## ZrSc3 (space group P4/mmm)
DFT (LDA) results
density of states N(E) averaged over approximately EF ± 0.2 eV: 1.631 states/eV per atom
Fermi velocity averaged over the Fermi surface: 2.169 10⁵ m/s

## PtSi2 (space group Pnnm), (001) surface, 12.5 Å film
HSE12+SOC results
density of states N(E) averaged over approximately EF ± 0.2 eV: 0.307 states/eV per atom

## RhMnZr2, (110) film, ca. 11 Å thick
HSE12 results
density of states N(E) averaged over approximately EF ± 0.2 eV: 0.403 states/eV per atom
spin polarisation near the Fermi level: -5.18 %
largest local spin magnetic moment μ_spin: 3.911 Bohr magnetons

## corundum-type V2O3 (space group R-3c), (11-20) surface, 7.2 Å film
DFT-PBEsol results
density of states N(E) averaged over approximately EF ± 0.2 eV: 0.529 states/eV per atom
spin polarisation near the Fermi level: 12.27 %
largest local spin magnetic moment μ_spin: 0.759 Bohr magnetons

## CoCu3Al4 (space group P4/mmm)
WC results
density of states N(E) averaged over approximately EF ± 0.2 eV: 0.330 states/eV per atom
spin polarisation near the Fermi level: -11.98 %
largest local spin magnetic moment μ_spin: 0.249 Bohr magnetons

## Zn2Ag2SrBa (space group P-3m1), (11-20) surface plane, d_slab = 9.2 Å
optB88-vdW results
remark: doubtful
density of states N(E) averaged over approximately EF ± 0.2 eV: 0.462 states/eV per atom

## Cu3NiSr2Si2 (space group P3m1), (11-20) surface plane, d_slab = 4.1 Å
DFT-r2SCAN results
density of states N(E) averaged over approximately EF ± 0.2 eV: 0.584 states/eV per atom

## Cu6TaTi2 (space group P6/mmm), (11-20) surface plane, d_slab = 10.9 Å
r2SCAN+SOC results
density of states N(E) averaged over approximately EF ± 0.2 eV: 0.686 states/eV per atom

## SnInZn2Ba (space group P4/nmm), (100) surface plane, d_slab = 9.3 Å
vdW-DF-C09 results
remark: doubtful
density of states N(E) averaged over approximately EF ± 0.2 eV: 0.391 states/eV per atom

## Ir5Sc6Mg (space group Immm), (001) surface plane, d_slab = 20.6 Å
r2SCAN+SOC results
density of states N(E) averaged over approximately EF ± 0.2 eV: 0.497 states/eV per atom

## In3Hf2Mg (space group Cmmm), (100) surface plane, d_slab = 6.2 Å
BEEF-vdW results
density of states N(E) averaged over approximately EF ± 0.2 eV: 0.760 states/eV per atom

## V3AgS6 (space group R-3), (11-20) surface, 8.2 Å film
DFT-PBEsol results
remark: doubtful: the cells may differ in a second way, such as a distortion that only some of them made, so their differences needn't come from the stated change
density of states N(E) averaged over approximately EF ± 0.2 eV: 0.529 states/eV per atom